Calculated properties

r²SCAN run on cubic Ba2MgNbO6 [Fm-3m, No. 225] finished: permittivity at 633 nm (ε1) = 2.8, permittivity at 633 nm (ε2) = 0.12
r2SCAN+rVV10 run on monoclinic K2NpI2Cl4 [C2/m, No. 12] finished: volume = 34.4 Å³ per atom
r2SCAN+U+rVV10 run on C12H24Ca2N6NiO24 [P-1] finished: other spins edge below the valence band top = 0.74 eV, other spins edge above the conduction band bottom = 0.02 eV
HSE run on monoclinic CoTi2O2(PO4)2 [P2_1/c, No. 14] finished: computed band gap = 4.03 eV
r²SCAN run on orthorhombic ScPd8Bi2 [Immm, No. 71] finished: quadrupole coupling size (Bi) = 196 MHz, highest NQR line (Bi) = 31.9 MHz
r2SCAN+U+rVV10 run on orthorhombic Ag3MoCl8 [C222, No. 21] finished: site moments (Mo) = 2.02 μB
r²SCAN run on rhombohedral BaAgIn2 [R3m, No. 160] finished: interband ε2 (3 eV) = 15, interband ε2 (5 eV) = 3.7
r²SCAN run on tetragonal Ca2Rh4SnSb3 [P-4m2, No. 115] finished: mean Bader basin volume (Ca) = 14.4 Å³, mean Bader basin volume (Rh) = 22.4 Å³, mean Bader basin volume (Sn) = 20.8 Å³, mean Bader basin volume (Sb) = 23.9 Å³
HSE run on monoclinic BaLa2O4 [C2/c, No. 15] finished: computed least direct gap = 4.79 eV, computed band gap with spin-orbit coupling = 4.71 eV
r²SCAN run on monoclinic NaAg2GaF8 [C2/m, No. 12] finished: hole mass (along b) = 2.4 m_e, hole mass (along c) = 8.4 m_e, hole mass (normal to the bc plane) = 32 m_e
r²SCAN run on orthorhombic LaCo2AlC [Cmcm, No. 63] finished: electrons per atom (filled shells, La 5d) = 2.3, band centre from the Fermi level (filled shells, La 5d) = -2.86 eV, electrons per atom (filled shells, La 4f) = 0.2, band centre from the Fermi level (filled shells, La 4f) = -2.01 eV, electrons per atom (filled shells, Co 3d) = 7.8, band centre from the Fermi level (filled shells, Co 3d) = -2.04 eV
r2SCAN shifted to the HSE06 gap run on BaLaBiCuO5 [P4mm] finished: refractive index at long wavelengths = 2.46, electronic permittivity = 6.03, refractive index at 589 nm = 2.09, birefringence at long wavelengths = 0.215, birefringence at 589 nm = 0.335, onset of direct absorption at 1 per μm = 1.73 eV
r²SCAN run on hexagonal octalithium silicate [P6_3cm, No. 185] finished: elastic constant (C11) = 162 GPa, elastic constant (C12) = 42.9 GPa, elastic constant (C13) = 48.8 GPa, elastic constant (C33) = 156 GPa, elastic constant (C44) = 68.9 GPa
r²SCAN run on trigonal Sc3NiPt2 [P-3m1, No. 164] finished: field gradient Vzz (Ni) = 0.40 ×10²¹ V/m², field gradient's asymmetry (Ni) = 0.00, quadrupole coupling size (Ni) = 1.57 MHz, highest NQR line (Ni) = 0.786 MHz
r²SCAN run on CrNi6Cu [P4/mmm] finished: plasma frequency = 3.80 eV, rms Fermi velocity = 2.59 ×10⁵ m/s, resistivity times mean free path = 11.5 ×10⁻¹⁶ Ω m², lowest plasma frequency = 2.53 eV, highest plasma frequency = 4.29 eV, resistivity times mean free path along best axis = 9.30 ×10⁻¹⁶ Ω m²
r²SCAN run on orthorhombic V3Rh2Pd3 [Immm, No. 71] finished: field gradient Vzz (Rh) = -1.52 ×10²¹ V/m², field gradient's asymmetry (Rh) = 0.38